BN [No. 216], (C_{B} + Mg_{B}) complex, charge +1, spin 1/2, about Cs symmetry, nucleus: N with 3 B at 1.52 to 1.53 Å and 1 Mg at 1.85 Å, with the most spin; DFT-HSE06; principal ¹⁴N hyperfine value (smallest in size): -1.16 MHz; principal ¹⁴N hyperfine value (middle in size): -1.19 MHz; principal ¹⁴N hyperfine value (largest in size): 73.8 MHz; core-polarization part of the isotropic ¹⁴N hyperfine coupling: -24.9 MHz